r2SCAN ΔSCF on r2SCAN+rVV10 geometries gives a C atom (in C8H13HfO; bonded to 3 C and Hf) of the adsorbed product of the step O-H* + Hf(MeCp)2Me(OMe) → O-Hf(MeCp)Me(OMe)* + MeCpH on OH-terminated m-HfO2(-111) (terminal OH: 2.3 nm⁻², bridging OH: 2.3 nm⁻²) (adsorbed at an areal density of 0.76/nm²) (remark: its lab check passed, but had no case like this; the product may have lower forms) a core-level C 1s binding energy (from the vacuum level of the adsorbate-free surface, calibrated to one measured line) of 289.80 eV.

HSE06 ΔSCF on r2SCAN+rVV10 geometries gives a C atom (bonded to 3 H and Al; one of 2 alike) of intact adsorbed AlMe2Cl on SiO2(101) (α-cristobalite, 4.9 Si–CH3 nm⁻²) (adsorbed at an areal density of 0.61/nm²) (remark: its lab check passed, but had no case like this) a core-level C 1s binding energy (from the vacuum level of the adsorbate-free surface, calibrated to one measured line) of 288.02 eV.

PBEsol ΔSCF on r2SCAN+rVV10 geometries gives a C atom (in CH5AlN; bonded to 3 H and Al) of the adsorbed product of the step N-AlMe2* + NH3 → N-AlMe(NH2)* + CH4 (earlier: AlMe3 monomer binds at N-H and loses Me as CH4) on β-Si3N4(0001) slab terminated by 6.0 NH2 and 6.0 NH per square nanometer of surface (adsorbed at an areal density of 0.67/nm²) (remark: its lab check passed, but had no case like this; the product may have lower forms) a core-level C 1s binding energy (from the vacuum level of the adsorbate-free surface, calibrated to one measured line) of 287.48 eV.

r2SCAN ΔSCF on r2SCAN+rVV10 geometries predicts that a C atom (in C2H6Al; bonded to 3 H and Al; one of 2 alike) of reacted AlMe3 (split into C2H6Al (on O) and CH3 (on Mo)) on Mo(110)-(2×1) with 0.5 ML of O in threefold hollow sites (adsorbed at an areal density of 0.89/nm²) (remark: its lab check passed, but had no case like this; other products may be lower) has a core-level C 1s binding energy (from the Fermi level, calibrated to one measured line) of 283.25 eV.

r2SCAN ΔSCF on r2SCAN+rVV10 geometries gives a C atom (in C2H5; bonded to 3 H and C; one of 2 alike) of reacted GaEt3 (split into C2H5Ga (on Ir and O), C2H5 (on O) and C2H5 (on Ir)) on p(2×2)-O/Ir(111) (0.25 ML, fcc hollow) (adsorbed at an areal density of 0.98/nm²) (remark: its lab check passed, but had no case like this; other products may be lower) a core-level C 1s binding energy (from the Fermi level, calibrated to one measured line) of 283.46 eV.

PBEsol ΔSCF on r2SCAN+rVV10 geometries gives a C atom (in C5H3F6O2; bonded to H, O and 2 C) of reacted hexafluoroacetylacetone (enol) (turned into C5H3F6O2 (with H from the slab, on Si)) on Si(100)-(2×1), with one H on each dimer atom (coverage 0.85 per nm²) (remark: its lab check passed, but had no case like this; other products may be lower) a core-level C 1s binding energy (from the vacuum level of the adsorbate-free surface, calibrated to one measured line) of 291.89 eV.

PBEsol ΔSCF on r2SCAN+rVV10 geometries predicts that a C atom (in C8H12Pt; bonded to 3 H and Pt) of reacted Pt(MeCp)Me3 (split into C8H12Pt (on Al and Ru), CH3 (on Al and Ru) and H (on Ru)) on bare RuAl(110) (coverage 1.00 per nm²) (remark: its lab check passed, but had no case like this; other products may be lower) has a core-level C 1s binding energy (from the Fermi level, calibrated to one measured line) of 283.42 eV.

RPBE ΔSCF on r2SCAN+rVV10 geometries gives a C atom (bonded to 3 C and Ru; one of 2 alike) of intact adsorbed Ru(EtCp)2 on Ru(0001) surface with a 1/4 ML p(2×2) oxygen adlayer in hcp hollow sites (adsorbed at an areal density of 0.99/nm²) (remark: its lab check passed, but had no case like this; the hole is probably overscreened in this small cell) a core-level C 1s binding energy (from the Fermi level, calibrated to one measured line) of 284.78 eV.

HSE06 ΔSCF on r2SCAN+rVV10 geometries gives a C atom (bonded to N and 3 C) of gaseous (tert-butylimido)tris(ethylmethylamido)tantalum (Ta(NtBu)(NEtMe)3) (isolated molecule) (remark: its lab check passed, but lacked some of these elements) a core-level C 1s binding energy (from the vacuum level, calibrated to one measured line) of 290.85 eV and a core-level C 1s binding-energy shift (relative to C bonded to 4 H in gaseous CH4) of 0.01 eV.

r2SCAN ΔSCF on r2SCAN+rVV10 geometries gives a C atom (in C4H10AlO; bonded to 3 H and C; one of 2 alike) of reacted AlMe2(OiPr) (split into C4H10AlO (on Ni and Si) and CH3 (on Si)) on pristine (010) facet of Pnma NiSi (smallest lattice constant b) (adsorbed at an areal density of 0.44/nm²) (remark: its lab check passed, but had no case like this; the thin slab distorts; the surface is metastable, as it has a lower form; other products may be lower) a core-level C 1s binding energy (from the Fermi level, calibrated to one measured line) of 284.98 eV.

r2SCAN ΔSCF on r2SCAN+rVV10 geometries predicts that a C atom (in C2H5Zn; bonded to 3 H and C) of the adsorbed product of the step O-H* + ZnEt2 → O-ZnEt* + C2H6 on hydroxyl-covered (0001) face of alpha-Al2O3 bearing 15.3 bridged OH groups per square nanometre (adsorbed at an areal density of 0.73/nm²) (remark: its lab check passed, but had no case like this; the product may have lower forms) has a core-level C 1s binding energy (from the vacuum level of the adsorbate-free surface, calibrated to one measured line) of 288.99 eV.

PBEsol ΔSCF on r2SCAN+rVV10 geometries gives a C atom (in C8H21N2Si; bonded to N and 3 C; one of 2 alike) of reacted SiH2(NHtBu)2 (split into C8H21N2Si (on Si and Ti) and H (on Si)) on bare C54-TiSi2(001) (coverage 0.64 per nm²) (remark: its lab check passed, but had no case like this; the thin slab distorts; the surface is metastable, as it has a lower form; other products may be lower; the hole is probably overscreened in this small cell) a core-level C 1s binding energy (from the Fermi level, calibrated to one measured line) of 286.85 eV.

PBEsol ΔSCF on r2SCAN+rVV10 geometries predicts that a C atom (bonded to 2 H, O and C) of intact adsorbed EtOH on distorted cubic TaN(100) without adsorbates (adsorbed at an areal density of 0.65/nm²) (remark: its lab check passed, but had no case like this; the thin slab distorts; the surface is metastable, as it has a lower form; the slab is probably too thin, so it may be 0.4 eV off; the hole is probably overscreened in this small cell) has a core-level C 1s binding energy (from the Fermi level, calibrated to one measured line) of 287.66 eV.

r2SCAN ΔSCF on HSE06 geometries gives the mean line of the regular C atoms inside the 4H-SiC in a stack of atomistic model 2 of SiO2 on the basal planes of 4H-SiC (remark: one small model of the interface) a core-level C 1s binding energy (from the valence band maximum of 4H-SiC, calibrated to one measured line) of 281.81 eV.

PBEsol ΔSCF on r2SCAN+rVV10 geometries predicts that a C atom (in C6H13S; bonded to 3 H and C) of reacted HexSH (split into C6H13S (on W) and H (on W)) on uncovered (110) face of tungsten (adsorbed at an areal density of 0.88/nm²) (remark: its lab check passed, but had no case like this; other products may be lower) has a core-level C 1s binding energy (from the Fermi level, calibrated to one measured line) of 284.56 eV.

RPBE ΔSCF on r2SCAN+rVV10 geometries gives a C atom (in C3H9Si; bonded to 3 H and Si; one of 3 alike) of the adsorbed product of the step SiMe3(NMe2) → SiMe3* + NMe2* on uncovered (100) face of copper (adsorbed at an areal density of 0.99/nm²) (remark: its lab check passed, but had no case like this; the product may have lower forms) a core-level C 1s binding energy (from the Fermi level, calibrated to one measured line) of 283.80 eV.

HSE06 ΔSCF on r2SCAN+rVV10 geometries predicts that a C atom (in C12H33HfN4; bonded to 2 H, N and C; one of 4 alike) of reacted Hf(NEtMe)4 (turned into C12H33HfN4 (with H from the slab, on O and Zr)) on hydroxylated monoclinic ZrO2(-111) surface (4.5 bridging OH/nm²) (adsorbed at an areal density of 0.75/nm²) (remark: its lab check passed, but had no case like this; other products may be lower) has a core-level C 1s binding energy (from the vacuum level of the adsorbate-free surface, calibrated to one measured line) of 290.40 eV.